Calculated properties

Zn3Al2O6 (space group R3m, #160), neutral Zn vacancy (site 1 of 3), 44-atom supercell, elemental reference states by DFT-HSE06 (remark: doubtful: it includes the strain energy of another functional's geometry) → formation enthalpy 6.56 eV
YRhInGa4 (space group P4/mmm, #123), neutral antisite In on the Rh sublattice, 28-atom supercell, elemental reference states by DFT-PBEsol → formation enthalpy 3.42 eV
Fe2P2O7 (iron(II) pyrophosphate) (space group C2/m, #12), neutral O vacancy (site 3 of 3), 33-atom supercell, elemental reference states by r2SCAN+rVV10 (remark: doubtful: it includes the strain energy of another functional's geometry) → formation enthalpy 3.97 eV
TaW2MoSe8 (space group Cm, #8), neutral W vacancy (site 1 of 2), 24-atom supercell, elemental reference states by N12 (remark: doubtful: it includes the strain energy of another functional's geometry) → formation enthalpy 4.83 eV
FeCoNi2 (space group P-3m1), neutral Fe-on-Co antisite, 36-atom cell, from the pure elements by DFT-PBEsol → formation enthalpy -0.07 eV
YTlSeTe (space group P-6m2, #187), neutral Se vacancy, 32-atom supercell, elemental reference states by DFT-r2SCAN → formation enthalpy 4.42 eV
Ba2ScRuO6 (space group Fm-3m, #225), neutral native Ba interstitial, 30-atom supercell, elemental reference states by r2SCAN+D3(BJ) (remark: not the ground state) → formation enthalpy 7.90 eV
Ta3As (space group P1, #1), neutral C interstitial, 32-atom cell, As-rich growth conditions by PET-OMAD-S (machine-learned potential) → formation enthalpy 0.54 eV
TaNbC (space group P3m1, #156), neutral C vacancy, 27-atom supercell, elemental reference states by DFT-HSE06 (remark: doubtful: it includes the strain energy of another functional's geometry) → formation enthalpy 3.37 eV
In8P3As5 (space group R3m, #160), neutral P vacancy (site 2 of 3), 48-atom supercell, elemental reference states by r2SCAN+D4 (remark: doubtful: it includes the strain energy of another functional's geometry) → formation enthalpy 2.91 eV
HfZr4Se10 (space group C2/m, #12), neutral Se vacancy (site 1 of 5), 30-atom supercell, elemental reference states by BEEF-vdW → formation enthalpy 2.96 eV
HfPtCuIn (space group F-43m, #216), neutral Hf vacancy, 32-atom supercell, elemental reference states by DFT-PBEsol (remark: doubtful) → formation enthalpy 1.58 eV
BaVS2O8 (space group R-3, #148), neutral O vacancy (3-fold site), 36-atom supercell, elemental reference states by r2SCAN+D3(BJ) → formation enthalpy 3.21 eV
CuAlSeTe (space group I212121), neutral Cu vacancy, 32-atom cell, from the pure elements by DFT-PBEsol → formation enthalpy 0.28 eV
RuPt2 (space group I4/mmm, #139), neutral antisite Ru on the Pt sublattice, 27-atom cell, Ru-rich growth conditions by DFT-r2SCAN → formation enthalpy -0.16 eV
SrMoNiP2 (space group I-4m2), neutral Ni vacancy, 25-atom cell, from the pure elements by MACE-MPA-0 (machine-learned potential) → formation enthalpy 1.39 eV
TiTa2Ru6Al3 (space group P-3m1), neutral Ru vacancy (next to 4 Al and 4 Ta), 36-atom cell, from the pure elements by SG4 (remark: doubtful: it includes the strain energy of another functional's geometry) → formation enthalpy 2.97 eV
Zn6S3Se2Te (space group P3m1, #156), neutral antisite Te on the Zn sublattice (site 4 of 6), 36-atom supercell, elemental reference states by BEEF-vdW (remark: doubtful: it includes the strain energy of another functional's geometry) → formation enthalpy 3.78 eV
RuNiGaAl (space group Pmmm), neutral Ga vacancy, 32-atom cell, from the pure elements by r2SCAN+rVV10 → formation enthalpy 2.36 eV
Hf3ZrS2Se6 (space group Cm, #8), neutral Se vacancy (site 2 of 4), 36-atom supercell, elemental reference states by r2SCAN+rVV10 (remark: doubtful: it includes the strain energy of another functional's geometry) → formation enthalpy 3.63 eV
Cd5Zn5S8Se2 (space group Cm, #8), neutral Zn vacancy (site 5 of 5), 40-atom supercell, elemental reference states by DFT-HSE06 (remark: doubtful: it includes the strain energy of another functional's geometry) → formation enthalpy 5.09 eV
MgZn5S2Se4 (space group Cm, #8), neutral Zn vacancy (site 1 of 5), 24-atom supercell, elemental reference states by rev-vdW-DF2 (remark: doubtful: it includes the strain energy of another functional's geometry) → formation enthalpy 3.35 eV
TiRh4Al3 (space group P4/mmm, #123), neutral Al vacancy (site 2 of 3), 32-atom supercell, elemental reference states by SOGGA (remark: doubtful: it includes the strain energy of another functional's geometry) → formation enthalpy 2.75 eV
MnAu9Ag2 (space group P4/mmm, #123), neutral antisite Mn on the Au sublattice (site 3 of 4), 24-atom supercell, elemental reference states by DFT-r2SCAN (remark: not the ground state) → formation enthalpy -0.54 eV
ScHf6N8 (space group Fm-3m, #225), neutral N vacancy (5-fold site), 60-atom supercell, elemental reference states by WC (remark: doubtful: it includes the strain energy of another functional's geometry) → formation enthalpy 3.90 eV
In2GaAl3N6 (space group Pm, #6), neutral N vacancy (site 2 of 6), 24-atom supercell, elemental reference states by DFT-HSE06 (remark: doubtful: it includes the strain energy of another functional's geometry) → formation enthalpy 3.47 eV
Li6CuB4O10 (space group P1), neutral Cu-on-B antisite (site 2 of 4), 42-atom cell, from the pure elements by BEEF-vdW (remark: doubtful: it includes the strain energy of another functional's geometry) → formation enthalpy 6.55 eV
Sc4SnC2Se (space group P-6m2, #187), neutral C vacancy, 32-atom supercell, elemental reference states by DFT-r2SCAN → formation enthalpy 2.12 eV
Mn2GeI6, neutral Mn vacancy in a sheet, 36-atom supercell, elemental reference states by r2SCAN+rVV10 (remark: not the ground state; doubtful: it includes the strain energy of another functional's geometry) → formation enthalpy 3.17 eV
In3GaPSb3 (space group P1, #1), neutral native In interstitial, 32-atom supercell, elemental reference states by r2SCAN+D3(BJ) (remark: doubtful) → formation enthalpy 2.08 eV
In2Ga4AlSb7 (space group Imm2), neutral In-on-Sb antisite (next to 1 Al and 3 Ga), 28-atom cell, from the pure elements by DFT-r2SCAN → formation enthalpy 1.64 eV
ilmenite-type sodium manganese trichloride, neutral Mn vacancy, 30-atom supercell, elemental reference states by DFT-r2SCAN → formation enthalpy 4.53 eV